Formula, Case, Method, Remark, Binding energy Eb of the carbon 1s level with respect to the vacuum level of the surface without adsorbates (calibrated to one measured line) [eV]
α-cristobalite SiO₂(101) with 4.9 Q³ silanols/nm², "C atom (in C5H14InO; bonded to 3 H and In; one of 2 alike) of reacted InMe2(OiPr) (turned into C5H14InO (with H from the slab, on O)), coverage = 0.61/nm2", r2SCAN ΔSCF on r2SCAN+rVV10 geometries, "its lab check passed, but had no case like this; other products may be lower", 289.52